DFT-PBEsol predicts that Cs2KAl3Bi3H3 (R3) has a CBM effective mass of 0.06 mₑ.
DFT-r2SCAN predicts that PbZnCd2Se2Te2 (Cm) has a CBM effective mass of 0.23 mₑ.
DFT-r2SCAN predicts that SrP2O6 (P-31m) has a CBM effective mass of 0.54 mₑ.
r2SCAN+rVV10 predicts that Sb2BiPTe2Se4 (Cm) has a CBM effective mass of 0.26 mₑ.
DFT-r2SCAN gives Cs2Cd2SPo2 (C2/m) a CBM effective mass of 0.18 mₑ.
HISS gives CsYIn2Cl6 (R3) a CBM effective mass of 1.10 mₑ.
SCAN gives Ir4SbAs3Se4 (R3) a CBM effective mass of 0.40 mₑ.
DFT-PBEsol gives HfOsIrAl (F-43m) (remark: doubtful: the gap is so narrow that the bands may be inverted) a CBM effective mass of 0.35 mₑ.
WC gives SrSnN2O8 (C2/m) a CBM effective mass of 0.66 mₑ.
GLLB-SC gives ordered PbCdS0.5Se1.5 (Pm) (remark: doubtful) a CBM effective mass of 0.22 mₑ.
DFT-r2SCAN gives CuIn4AlS8 (P-42m) a CBM effective mass of 0.21 mₑ.
DFT (LDA) gives Pb2SnSTe2 (P3m1) (remark: doubtful: the gap is so narrow that the bands may be inverted) a CBM effective mass of 0.17 mₑ.
v2-sregTM predicts that SrCaNCl (P63mc) has a CBM effective mass of 0.73 mₑ.
DFT-r2SCAN gives Ba2AuAlO4 (P4/mmm) (remark: doubtful) a CBM effective mass of 1.00 mₑ.
PBEsol+D3 predicts that Sr2CaO2ClBr (I4mm) has a CBM effective mass of 0.34 mₑ.
PBEsol+D3(BJ) predicts that AgBiF4 (P4/mmm) has a CBM effective mass of 0.46 mₑ.
DFT-HSE06 gives NaInH4 (Cmcm) a CBM effective mass of 0.62 mₑ.
r2SCAN+D3(BJ)-ATM predicts that ordered Cs0.5Rb0.5AuO2 (Amm2) has a CBM effective mass of 1.58 mₑ.
DFT-r2SCAN gives ordered MgIn0.5Al1.5O4 (R-3m) a CBM effective mass of 0.36 mₑ.
DFT-r2SCAN predicts that ordered Al0.8Ga0.2Sb0.8As0.2 (Imm2) has a CBM effective mass of 0.14 mₑ.
DFT-PBEsol gives K2CdSnCl6 (R-3) a CBM effective mass of 0.45 mₑ.
DFT-PBEsol gives CsScTe2 (R-3m) a CBM effective mass of 0.49 mₑ.
r2SCAN+D3(BJ) predicts that BiSc3S2Te4 (R3m) has a CBM effective mass of 0.82 mₑ.
DFT-r2SCAN predicts that Cs2HfBr4I2 (I4/mmm) (remark: doubtful) has a CBM effective mass of 1.42 mₑ.